* Zr2Cu2GeSiP2 (space group P-4m2): r2SCAN elastic stiffness C11 280 GPa, elastic stiffness C12 77.6 GPa, elastic stiffness C13 86.9 GPa, elastic stiffness C33 220 GPa, elastic stiffness C44 91.3 GPa, elastic stiffness C66 112 GPa